clean Ru(0001) surface, reaction RuCp2 → C10H9Ru* + H* (by C-H scission; RuCp2 = bis(cyclopentadienyl)ruthenium) at a full inhibitor layer of 3-hexyne (bound by hexyne → C6H9* + ½ H2; 3.2 per nm²), 1.57 nm² cell, gas at 10 Pa; transition-state theory on r²SCAN+rVV10 (remark: not checked against measurements; a higher saddle may lie on the way; the inhibitors move aside, over an unknown barrier; with estimated vibrations); Arrhenius activation energy of the reaction from the adsorbed state (250 °C): 2.61 eV; log10 of the prefactor of the reaction from the adsorbed state in s⁻¹ (250 °C): 12.1; log10 of the rate constant of the reaction from the adsorbed state in s⁻¹ (250 °C): -13.1; log10 of the reverse rate constant in s⁻¹ (250 °C): 5.4; log10 of the reaction probability per collision (250 °C): -23.9
clean Cu(111) surface, reaction C5H4N* + H2O → pyridine + OH* at a full inhibitor layer of pyridine (bound by pyridine → C5H4N* + ½ H2; 4.7 per nm²), 1.48 nm² cell, gas at 10 Pa; transition-state theory on r²SCAN+rVV10 (remark: this method missed its lab check on layers' densities and losses; a higher saddle may lie on the way); Arrhenius activation energy of the reaction from the adsorbed state (250 °C): 0.90 eV; log10 of the prefactor of the reaction from the adsorbed state in s⁻¹ (250 °C): 11.2; log10 of the rate constant of the reaction from the adsorbed state in s⁻¹ (250 °C): 2.5; log10 of the reverse rate constant in s⁻¹ (250 °C): 2.2; log10 of the reaction probability per collision (250 °C): -9.9
amorphous SiO2 with 4.1 OH per nm², carrying the product of O-H* + MoCp2H2 → O-MoH(C5H5)2* + H2, reaction MoH(C5H5)2* + H2 → MoH2(C5H5)2* + H* (with that H on an atom that held the fragment), 1.45 nm² cell, gas at 10 Pa; transition-state theory on HSE06-D3(BJ)//r²SCAN+rVV10 (remark: not checked against measurements; an approximate top, which may be no true saddle; one patch of a glass that a learned potential made; the precursor's own reaction is doubtful; the slab has a lower form); Arrhenius activation energy of the reaction from the adsorbed state (250 °C): 1.23 eV; log10 of the rate constant of the reaction from the adsorbed state in s⁻¹ (250 °C): -0.2; log10 of the forward rate per site in s⁻¹, ignoring the reverse reaction (250 °C): -7.4
a-HfO2 with an OH site density of 6.7 sites/nm², reaction O-H* + Ru(EtCp)(dmpd) → O-Ru(EtCp)* + Hdmpd (Ru(EtCp)(dmpd) = (2,4-dimethylpentadienyl)(ethylcyclopentadienyl)ruthenium), 1.19 nm² cell, gas at 10 Pa; transition-state theory on r²SCAN+rVV10 (remark: this method missed its lab check on sticking probabilities; one patch of a glass that a learned potential made); Arrhenius activation energy of the reaction from the adsorbed state (250 °C): 1.32 eV; log10 of the prefactor of the reaction from the adsorbed state in s⁻¹ (250 °C): 11.9; log10 of the rate constant of the reaction from the adsorbed state in s⁻¹ (250 °C): -0.8; log10 of the reverse rate constant in s⁻¹ (250 °C): 7.0; log10 of the reaction probability per collision (250 °C): -6.2